First-principles data

Q: What does DFT-HSE06 give for the Va_Si (q = 0) defect (site 3 of 3) in calcium platinum zinc silicide Ca2Pt3ZnSi4 [P-4m2, tetragonal] (40-site supercell, all Δμ = 0 relative to the elemental phases) (remark: doubtful: it includes the strain energy of another functional's geometry)?
A: The formation energy is 1.41 eV.

Q: What does DFT-r2SCAN give for the (100) surface of BeHgS2 [Pmn21] (3.7 Å film)?
A: The γ_surf is 0.25 J/m².

Task: estimate the HSE03 result for the (11-20) surface of Ti2SnN [P63/mmc] (7.8 Å film).
Answer: electronic density of states near the Fermi level (within about 0.2 eV) 0.418 states/eV per atom

Task: estimate the DFT-r2SCAN result for intermetallic V4W5 [I4/mmm, tetragonal].
Answer: cell parameter a 9.235 Å and cell length c 3.090 Å